Computed values

Se on N's site in β-Si3N4 (P63/m) (on the N site with 3 Si neighbours at a mean 1.73 Å, net spin 0 μB at charge +1 and 1 μB at charge 0, in a metastable form at charge +1) was studied in HISS (remark: one charge is never the lowest (negative U)), where its mass-weighted displacement ΔQ between the charge states (+1/0) equals 4.82 amu^½ Å and its largest displacement of an atom between the charge states (+1/0) equals 0.77 Å.
An Ir<sub>i</sub> center in m-hafnium(IV) oxide (μ<sub>tot</sub>(q = 0) = 1 μB, μ<sub>tot</sub>(q = -1) = 0 μB, q = -1 in a metastable atomic configuration) was studied in DFT-r2SCAN (remark: one charge is never the lowest (negative U)), where its mass-weighted displacement ΔQ between the charge states (0/-1) equals 3.63 amu^½ Å and its largest displacement of an atom between the charge states (0/-1) equals 0.28 Å.
The v<sub>C</sub>–Ga<sub>Si</sub> pair in 4H-carborundum (on the hexagonal site of Si and the quasi-cubic site of C, magnetic moment 1 μB at charge 0 and 0 μB at charge -1, metastable configuration at charge 0) was studied in HISS, where its mass-weighted displacement ΔQ between the charge states (0/-1) equals 2.29 amu^½ Å and its largest displacement of an atom between the charge states (0/-1) equals 0.18 Å.
Within DFT-HSE06, F on O's site in alpha-quartz SiO2 (P3221) (net spin 1 μB at charge 0 and 0 μB at charge -1, in a metastable form at charge 0) (remark: one charge is never the lowest (negative U); it has rearranged away from the named sites) is found to have a mass-weighted displacement ΔQ between the charge states (0/-1) of 8.09 amu^½ Å and a largest displacement of an atom between the charge states (0/-1) of 0.89 Å.
Within DD-r2SCAN, Al on Si's site next to a vacancy of Si in diamond cubic Si (Fd-3m) (net spin 2 μB at charge -1 and 1 μB at charge -2) (remark: the spin is unsure; it has rearranged away from the named sites) is found to have a mass-weighted displacement ΔQ between the charge states (-1/-2) of 1.93 amu^½ Å and a largest displacement of an atom between the charge states (-1/-2) of 0.29 Å.